Simulation summary

## C4 Ti3 V1 (space group I4/mmm, no. 139)
GFN1-xTB (tight binding) results
volume: 9 Å³/atom

## Br1 S2 Sb2 Sc1 Se2 (space group C2/m, no. 12), +2% [010] uniaxial strain
SevenNet-0+D3(BJ) (machine-learned potential) results
volume: 24 Å³/atom

## Cr1 Ti2 (space group Cmcm, no. 63), -2.4% [010] uniaxial strain
DFT (PBEsol) results
volume: 14 Å³/atom

## Cd1 Rh5 (space group P4/mmm, no. 123), +1.2% [110] uniaxial strain
hybrid DFT (HSE06) results
volume: 14 Å³/atom

## Al1 B2 In1 P4 (space group Pmm2, no. 25)
DFT-LDA results
volume: 16 Å³/atom

## Ba1 O8 Pb1 Ti3 (space group Cm, no. 8)
hybrid DFT (HSE06) results
volume: 14 Å³/atom

## C5 Sn3 (space group P-43m, no. 215)
DFT (r2SCAN) results
volume: 13 Å³/atom

## Ge1 Hg1 Rb2 Se4 (space group I-42m, no. 121)
HSE12 results
volume: 31 Å³/atom

## Cd2 Hg2 Mg1 Se5 (space group Imm2, no. 44)
PET-OMAD-S (machine-learned potential) results
volume: 28 Å³/atom

## Cd1 Na1 Rb1 S2 (space group I-4m2, no. 119)
PET-OMat-S (machine-learned potential) results
volume: 28 Å³/atom

## Cu4 Ge2 Ti3 (space group P-62m, no. 189)
DFT-LDA results
volume: 13 Å³/atom

## Al1 As1 In2 P2 (space group P-3m1, no. 164)
MS0 results
volume: 20 Å³/atom